First-principles data

Calculations on In<sub>3</sub>AlAs<sub>2</sub>Sb<sub>2</sub> (space group No. 38) with PET-OMat-S (machine-learned potential) (remark: without LO-TO splitting) yield a maximum zone-center phonon frequency (no LO-TO splitting) of 311 cm-1.